Computed values

Y7Sc (Fm-3m) | r²SCAN | net magnetization: 0.0 Bohr magnetons per atom